{"formula": "In2AlGaSe4", "case": "sheet", "xc": "DFT-HSE06", "remark": "doubtful: it includes the strain energy of another functional's geometry", "mixing enthalpy ΔH_mix with respect to InGaSe2 and InAlSe2 in the same 2D structure [meV atom⁻¹]": -3.179}
{"formula": "In3Al2GaSe6", "case": "freestanding sheet", "xc": "revPBE+D3(BJ)", "remark": "doubtful: it includes the strain energy of another functional's geometry", "mixing enthalpy ΔH_mix with respect to InGaSe2 and InAlSe2 in the same 2D structure [meV atom⁻¹]": -3.267}
{"formula": "In3AlGa2Se6", "case": "freestanding sheet", "xc": "DFT-r2SCAN", "remark": "doubtful: the cell and its end members may not have kept one structure", "mixing enthalpy ΔH_mix with respect to InGaSe2 and InAlSe2 in the same 2D structure [meV atom⁻¹]": -2.879}